Computed values

formula	symmetry	method	calculated VBM–CBM gap [eV]
CsNi(SCN)<sub>3</sub>	P2<sub>1</sub>/c, No. 14	r2SCAN meta-GGA	1.85
Ag<sub>2</sub>CuRhF<sub>6</sub>	P2<sub>1</sub>/c, No. 14	HSE06 hybrid DFT	1.46
WGe<sub>2</sub>	I4/mmm, No. 139	r2SCAN meta-GGA	0.00
double perovskite Gd<sub>2</sub>MgIrO<sub>6</sub>	-	HSE06 hybrid DFT	1.36
PbPuRuO<sub>6</sub>	P-31c, No. 163	r2SCAN meta-GGA	0.87
TiPt<sub>4</sub>Zn<sub>3</sub>	Pmma, No. 51	r2SCAN meta-GGA	0.00
Na2Pb3ZrS6	C2/m	HSE06 hybrid DFT	2.00
C<sub>14</sub>H<sub>10</sub>CdN<sub>6</sub>Zn	Cccm, No. 66	HSE06 hybrid DFT	5.20
Bi<sub>2</sub>GaSe<sub>4</sub>Cl	C2/m, No. 12	r²SCAN+rVV10	1.18
Sc<sub>4</sub>GaTe	Pnma, No. 62	r2SCAN meta-GGA	0.00
BiIrS<sub>2</sub>	P3m1, No. 156	HSE06 hybrid DFT	0.00
Cs<sub>3</sub>Na<sub>3</sub>PbBr<sub>8</sub>	R-3m, No. 166	HSE06 hybrid DFT	4.42
Ce<sub>4</sub>O<sub>4</sub>S<sub>3</sub>	Pbam, No. 55	HSE06 hybrid DFT	1.11
Sc<sub>2</sub>Pd<sub>2</sub>Ge<sub>3</sub>	Cmcm, No. 63	r2SCAN meta-GGA	0.00
C<sub>7</sub>H<sub>6</sub>HgI<sub>2</sub>N<sub>2</sub>	P2<sub>1</sub>/c, No. 14	r²SCAN+rVV10	2.54
CuMnIrO6	C2/c	HSE06 hybrid DFT	1.48
Ba<sub>2</sub>(C<sub>2</sub>O<sub>4</sub>)<sub>2</sub>·7H<sub>2</sub>O	C2/c, No. 15	HSE06 hybrid DFT	5.44
Sb<sub>4</sub>Te<sub>2</sub>Se	R-3m, No. 166	HSE06 hybrid DFT	0.00
NaHgAuS<sub>2</sub>	Pccm, No. 49	HSE06 hybrid DFT	2.58
KLiNpBr<sub>5</sub>	C2/c, No. 15	r²SCAN+rVV10	1.80
CuInZrTe3	P21/m	HSE06 hybrid DFT	0.22
Ca<sub>2</sub>Pd<sub>4</sub>ZnGe<sub>3</sub>	P-4m2, No. 115	r2SCAN meta-GGA	0.00
MnSb<sub>4</sub>SeS<sub>6</sub>	C2/m, No. 12	r²SCAN+rVV10	0.75
LaSc<sub>2</sub>P<sub>3</sub>	P-3m1, No. 164	HSE06 hybrid DFT	0.00